Calculated properties

4H-silicon carbide, silicon vacancy, 4H polytype, charge -3, spin 1/2, on the quasi-cubic site of Si, about Cs symmetry, nucleus: C with 4 Si at 1.87 to 1.91 Å, 3.15 Å from the atom with the most spin | DD-PBE0 on HSE06 geometries | net spin on the atom (in its Voronoi cell): 0.020 electrons
zinc blende Si0.5Ge0.5 (F-43m, no. 216), carbon–hydrogen defect pair (C_{Si}–H_{i}), an ordered alloy, charge 0, spin 1/2, about C3v symmetry, nucleus: Ge with 4 Si at 2.40 to 2.41 Å, 3.92 Å from the atom with the most spin, mean of 6 alike | DD-PBE0 on HSE06 geometries | net spin on the atom (in its Voronoi cell): 0.004 electrons
diamond cubic silicon, platinum–fluorine defect pair (Pt_{Si}–F_{i}), charge 0, spin 1/2, about Cs symmetry, nucleus: Si with 4 Si at 2.35 to 2.37 Å, 3.81 Å from the atom with the most spin, mean of 2 alike | DD-PBE0 on HSE06 geometries (remark: sensitive to the k-mesh) | net spin on the atom (in its Voronoi cell): 0.041 electrons
zincite (zinc oxide), tin–vacancy defect pair (Sn_{Zn}–V_{Zn}), charge +2, spin 1, about Cs symmetry, nucleus: Sn with 5 O at 1.93 to 2.33 Å, part of the defect, 4.42 Å from the atom with the most spin | PBEsol on HSE06 geometries | net spin on the atom (in its Voronoi cell): -0.001 electrons
rutile titanium dioxide, substitutional iron impurity at the titanium site, charge +2, spin 2, about Cs symmetry, nucleus: Ti with 6 O at 1.86 to 2.08 Å, 2.98 Å from the atom with the most spin | HSE | net spin on the atom (in its Voronoi cell): -0.005 electrons | net s spin on the atom (in its PAW sphere): 0.002 electrons | net p spin on the atom (in its PAW sphere): 0.002 electrons | net d spin on the atom (in its PAW sphere): -0.009 electrons
alpha-quartz silica, substitutional iron impurity at the silicon site, charge +1, spin 3/2, about C2 symmetry, nucleus: Fe with 4 O at 1.69 Å, part of the defect and with the most spin | HSE | net spin on the atom (in its Voronoi cell): 2.643 electrons | net s spin on the atom (in its PAW sphere): 0.011 electrons | net p spin on the atom (in its PAW sphere): 0.028 electrons | net d spin on the atom (in its PAW sphere): 2.564 electrons
β-silicon nitride, substitutional germanium impurity at the nitrogen site, charge -2, spin 1/2, on the N site with 3 Si at a mean 1.74 Å, about Cs symmetry, nucleus: Si with 4 N at 1.67 to 1.74 Å, 3.05 Å from the atom with the most spin, mean of 2 alike | PBEsol on HSE06 geometries (remark: this charge is never the stable one) | net spin on the atom (in its Voronoi cell): 0.034 electrons
diamond-cubic Ge (Fd-3m), vacancy of Ge next to a vacancy of Ge, at the measured lattice, charge -1, spin 1/2, about Cs symmetry, nucleus: Ge with 3 Ge at 2.48 to 2.50 Å, 3.42 Å from the atom with the most spin | DD-PBE0 on HSE06 geometries (remark: this charge is never the stable one; may be spin-contaminated) | net spin on the atom (in its Voronoi cell): 0.020 electrons
sinoite (disilicon dinitride oxide), boron–hydrogen defect pair (B_{Si}–H_{i}), charge +1, spin 1/2, about C1 symmetry, nucleus: Si with 1 O at 1.61 Å and 3 N at 1.70 to 1.82 Å, 1.82 Å from the atom with the most spin | r²SCAN on HSE06 geometries | net spin on the atom (in its Voronoi cell): -0.006 electrons
monoclinic HfO2 (P21/c), Si on Hf's site next to interstitial O, charge -1, spin 1/2, about C1 symmetry, nucleus: Hf with 7 O at 2.06 to 2.20 Å, 2.14 Å from the atom with the most spin | PBEsol on HSE06 geometries (remark: this charge is never the stable one) | net spin on the atom (in its Voronoi cell): 0.003 electrons
zinc blende gallium arsenide, oxygen–vacancy defect pair (O_{As}–V_{Ga}), charge -1, spin 1/2, about Cs symmetry, nucleus: Ga with 4 As at 2.46 to 2.50 Å, 2.47 Å from the atom with the most spin, mean of 2 alike | r²SCAN on HSE06 geometries | net spin on the atom (in its Voronoi cell): 0.034 electrons
monoclinic zirconium dioxide, zirconium interstitial, charge -1, spin 1/2, about C1 symmetry, nucleus: Zr with 6 O at 2.13 to 2.48 Å and 2 Zr at 2.63 to 2.67 Å, part of the defect, 2.67 Å from the atom with the most spin | r²SCAN on HSE06 geometries | net spin on the atom (in its Voronoi cell): 0.228 electrons
h-boron nitride, vacancy–hydrogen defect pair (V_{B}–H_{i}), at the measured lattice, charge 0, spin 1, about C2v symmetry, nucleus: N with 3 B at 1.44 to 1.45 Å, 2.36 Å from the atom with the most spin, mean of 2 alike, the higher in isotropic coupling's size of 2 such | r²SCAN on HSE06 geometries | net spin on the atom (in its Voronoi cell): 0.051 electrons
beta-gallium(III) oxide (C2/m, no. 12), substitutional zinc impurity at the gallium site, charge 0, spin 1/2, on the Ga site with 4 O at a mean 1.84 Å, about Cs symmetry, nucleus: Ga with 6 O at 1.88 to 2.10 Å, 4.35 Å from the atom with the most spin, mean of 2 alike | DD-PBE0 on HSE06 geometries | net spin on the atom (in its Voronoi cell): 0.000 electrons
alpha-Al2O3 (R-3c), Zr on Al's site, charge -1, spin 1, about C3 symmetry, nucleus: Zr with 6 O at 2.12 to 2.23 Å, part of the defect and with the most spin | r²SCAN on HSE06 geometries | net spin on the atom (in its Voronoi cell): 1.319 electrons
rutile tin dioxide (P42/mnm, no. 136), substitutional titanium impurity at the tin site, charge +1, spin 1/2, about C2v symmetry, nucleus: Sn with 6 O at 2.02 to 2.20 Å, 2.2 Å from the atom with the most spin, mean of 2 alike | PBEsol on HSE06 geometries | net spin on the atom (in its Voronoi cell): -0.005 electrons